DFT results

| Formula | Space group | Theory | Remark | Total magnetic moment per atom [μ_B/atom] |
|---|---|---|---|---|
| Ta₅GaSn₂ | I4/mcm | DFT-PBEsol | - | 0.0 |
| CoIr7 | Fm-3m | DFT-r2SCAN | the magnetic order is undecided | 0.4 |
| Ti2Ta3Mo4 | I4/mmm | DFT-r2SCAN | the magnetic order is undecided | 0.1 |
| Ra7CaMn4Fe4O24 | R3m | DFT-r2SCAN | - | 0.7 |
| Hg₂SiS₄ | I4̄2m | r²SCAN+rVV10 | - | 0.0 |
| Ag₅CdCl₈ | I4̄ | r²SCAN+rVV10 | - | 0.0 |
| AgCd₂AlSe₄ | I4̄2m | DFT-HSE06 | - | 0.0 |
| NbAuAl₂ | P4/mmm | DFT-r2SCAN | - | 0.0 |
| SnMo₅O₈ | P2₁/c | r²SCAN+U | the magnetic order is undecided | 0.0 |
| B33 HfPt | Cmcm | DFT-r2SCAN | - | 0.0 |
| Li₂SrI₄ | C2/m | r²SCAN+rVV10 | - | 0.0 |
| Cd₃₁TiSe₃₂ | Pm3̄m | DFT-r2SCAN | - | 0.0 |
| BaBrCl | P4/nmm | r²SCAN+rVV10 | - | 0.0 |
| CaAl2Si2-type BaMg₂As₂ | P3̄m1 | DFT-r2SCAN | - | 0.0 |
| KVMoO₆ | Pnma | DFT-HSE06 | - | 0.0 |
| NaIrO3 | Cmcm | r²SCAN+rVV10 | the magnetic order is undecided | 0.0 |
| Ag₄In₄(TeO₄)(SeO₄)₇ | Cm | r²SCANh | - | 0.0 |
| La₇ScNb₂₄O₇₂ | P1 | DFT-r2SCAN | - | 0.0 |
| Hf₅Re₄In | P4/mmm | DFT-r2SCAN | - | 0.0 |
| MgAu2F8 | P21/c | r²SCAN+rVV10 | - | 0.0 |
| GdNiRh | Imma | DFT-r2SCAN | - | 2.3 |
| hafnium oxysulfide | P2₁3 | DFT-HSE06 | - | 0.0 |
| LiCeO₂ | P2₁/c | DFT-r2SCAN | the magnetic order is undecided | 0.2 |
| Ca₇Hf₁₂SnO₃₂ | Cm | DFT-r2SCAN | - | 0.0 |
| Ag₂SnTe₂Se | Cmc2₁ | r²SCANh | - | 0.0 |
| BaTeS₃ | Pnma | DFT-r2SCAN | - | 0.0 |
| As₂TeSe₂ | P2₁/c | r²SCAN+rVV10 | - | 0.0 |
| HoSbTe3 | R3m | r²SCAN+D4 | 4f moments left out | 0.0 |
| TaNbW | Fmm2 | DFT-PBEsol | - | 0.0 |
| AgMg₂GaS₄ | Pmn2₁ | DFT-HSE06 | - | 0.0 |
| Cu₂₃CrO₂₄ | P1̄ | r²SCAN+U | - | 0.0 |
| Sc3Ni4Ge4 | Immm | DFT-r2SCAN | - | 0.0 |